Calculated properties

Task: estimate the r2SCAN meta-GGA result for PbTc$_2$O$_3$F$_6$ (#164).
Answer: Tc magnetic moment 0.17 μB

Q: What does r2SCAN meta-GGA give for VCr$_7$ (#139)?
A: The V magnetic moment is -1.65 μB.

Q: What does r2SCAN meta-GGA give for YCo2GeP (I4mm)?
A: The Co magnetic moment is 0.77 μB.

Q: What does r2SCAN+U give for Ac$_6$NpO$_{12}$ (#148)?
A: The Np magnetic moment is 1.09 μB.

Q: What does r2SCAN+U give for TlSrNpBr$_6$ (#163)?
A: The Np magnetic moment is 3.78 μB.

Q: What does r2SCAN meta-GGA give for K$_5$AmMo$_4$O$_{16}$ (#10)?
A: The Am magnetic moment is 5.40 μB.

Q: What does r2SCAN+U+rVV10 give for Cs3Cu2MnBr9 (P-3m1)?
A: The Cu magnetic moment is -0.43 μB and the Mn magnetic moment is 4.38 μB.

Q: What does r2SCAN meta-GGA give for Ca$_4$Pu$_3$ZrN$_8$ (#166)?
A: The Pu magnetic moment is 3.67 μB and the Zr magnetic moment is 0.05 μB.

Task: estimate the r2SCAN+U result for Ca2MnF6 (P42/mnm).
Answer: Mn magnetic moment 4.29 μB

Task: estimate the r2SCAN meta-GGA result for Ti12In3Bi (Pmmm).
Answer: Bi magnetic moment -0.04 μB

Q: What does r2SCAN meta-GGA give for MnPdZn$_2$ (#225)?
A: The Mn magnetic moment is 3.89 μB, the Pd magnetic moment is 0.10 μB and the Zn magnetic moment is -0.05 μB.

Task: estimate the r2SCAN+rVV10 result for Tl$_9$GdTe$_6$ (#87).
Answer: Gd magnetic moment 7.03 μB

Task: estimate the r2SCAN meta-GGA result for TiFe14Al (Cmmm).
Answer: Ti magnetic moment -1.03 μB and Al magnetic moment -0.13 μB

Task: estimate the r2SCAN meta-GGA result for ZrCuAl (#74).
Answer: Zr magnetic moment 0.60 μB and Cu magnetic moment 0.06 μB

Task: estimate the r2SCAN meta-GGA result for V$_4$CoRu$_5$ (#123).
Answer: Co magnetic moment 2.19 μB

Task: estimate the r2SCAN meta-GGA result for Ba$_2$PaO$_4$ (#55).
Answer: Ba magnetic moment 0.05 μB and Pa magnetic moment 0.23 μB

Q: What does r2SCAN+rVV10 give for Sr$_8$NiCu$_2$ (#12)?
A: The Ni magnetic moment is 0.07 μB.

Q: What does r2SCAN meta-GGA give for Mn$_3$Co$_{20}$B$_6$ (#225)?
A: The B magnetic moment is -0.14 μB.

Task: estimate the r2SCAN meta-GGA result for FeCuZn (#107).
Answer: Fe magnetic moment 2.90 μB and Zn magnetic moment -0.05 μB

Q: What does r2SCAN meta-GGA give for BaRu3O12 (R3c)?
A: The Ru magnetic moment is 0.25 μB.

Task: estimate the r2SCAN meta-GGA result for Y$_{12}$Ni$_6$In (#204).
Answer: Y magnetic moment 0.03 μB and Ni magnetic moment 0.09 μB

Q: What does r2SCAN meta-GGA give for SrWMnP$_2$ (#119)?
A: The Sr magnetic moment is -0.03 μB, the W magnetic moment is -0.03 μB and the Mn magnetic moment is 3.12 μB.

Task: estimate the r2SCAN+U result for NaCeSnCl6 (P-31c).
Answer: Ce magnetic moment 0.99 μB

Q: What does r2SCAN+rVV10 give for PuBr4 (C2/m)?
A: The Pu magnetic moment is 4.03 μB.